{"compound": "hafnium zirconium hydride HfZrH4", "space_group": "C2/m, monoclinic", "method": "PET-MAD-S 1.6 (machine-learned potential)", "remark": "doubtful: it relaxed to a cell whose proportions differ from the given one's by over 8%", "minimum optical phonon frequency ω_min at the Γ point (imaginary modes negative) [cm-1]": 125.9}
{"compound": "cadmium mercury zinc sulfide Cd2HgZnS4", "space_group": "Amm2, orthorhombic", "method": "RPBE", "remark": "doubtful: it includes the strain energy of another functional's geometry", "mixing energy relative to Cd3ZnS4 and Hg3ZnS4 in the Amm2 structure [meV/atom]": 1.540}
{"compound": "η-AuSn4", "space_group": "Ccce", "experiment": "AuSn4 (η, Aea2): formation enthalpy = -38.7 kJ/mol, or -0.0802 eV/atom (273 K)", "method": "PBE", "remark": "doubtful: it includes the strain energy of another functional's geometry", "formation enthalpy [eV atom⁻¹]": 0.01}
{"compound": "InGa2As2Sb", "space_group": "Cm", "system": "Zn substituting for Ga, under -1% of biaxial strain in the (001) plane (on the ordered crystal's own axes), 1 in 10", "method": "PBE+D3", "remark": "doubtful: it includes the strain energy of another functional's geometry", "substitution energy [eV]": 0.21}
{"compound": "WMoSe4", "space_group": "P-6m2", "system": "Ta substituting for W, 1 in 4", "method": "rev-vdW-DF2", "substitution energy [eV]": -0.66}
{"compound": "lanthanum iron phosphide LaFe2P2", "space_group": "I4/mmm, tetragonal", "system": "(101)-oriented surface, 10.7 Å thin film", "method": "PBEsol", "remark": "doubtful", "nearest-neighbor distance averaged over all atoms [Å]": 2.334, "film thickness t from the outermost nuclear positions [Å]": 9.650, "closest atom–atom distance [Å]": 2.125}
{"compound": "intermetallic NbW2Mo2", "space_group": "Cm, monoclinic", "system": "(010)-oriented surface, 4.5 Å thin film", "method": "r²SCAN", "electron work function [eV]": 4.47}
{"compound": "scandium indium nitride ScInN2", "space_group": "P3m1, trigonal", "system": "(11-20)-oriented surface, 3.6 Å thin film", "method": "MACE-MPA-0+D3(BJ) (machine-learned potential)", "surface energy γ [J m-2]": 1.54}
{"compound": "layered LiTiO2", "system": "Zn substituting for Li (Zn_Li), 1 of 7 replaced", "method": "PBEsol", "substitution energy [eV]": 3.23}
{"compound": "cesium vanadium bromide CsVBr3", "space_group": "P63/mmc, hexagonal", "experiment": "ordered moment = 1.8 μB (CsNiCl3 type, for V, extrapolated to 0 K, neutron diffraction)", "method": "LDA", "remark": "not the ground state", "maximum spin magnetic moment on a single atom [μB]": 3.083}
{"compound": "aluminum bismuth oxide AlBiO3", "space_group": "R-3, rhombohedral", "system": "(11-20)-oriented surface, 5.0 Å thin film", "method": "PBE+D3(BJ)", "remark": "doubtful: it includes the strain energy of another functional's geometry", "surface energy γ [J m-2]": 0.98}
{"compound": "Cd2ZnSTe2", "space_group": "P3m1, trigonal", "system": "(11-20)-oriented surface, 8.6 Å thin film", "method": "LDA", "electron affinity (EA) [eV]": 4.22}
{"compound": "SrCaF4", "space_group": "R-3m", "method": "HSE06", "calculated E_g [eV]": 9.13}
{"compound": "WC-type tungsten mononitride", "system": "(0001) biaxial strain, ε_∥ = +0.8%", "method": "LAK", "average DOS within approximately ±0.4 eV of the Fermi level [states/eV per atom]": 0.496}
{"compound": "delta-H4NBr", "system": "(110)-oriented surface, 5.6 Å thin film", "method": "PBE0@PBE", "calculated direct band gap [eV]": 5.710}
{"compound": "hexagonal rubidium antimonide", "system": "(0001)-oriented surface, 16.7 Å thin film", "experiment": "bulk Rb3Sb (β, cubic): band gap = 1.0 eV", "method": "PBEsol", "calculated E_g [eV]": 0.23}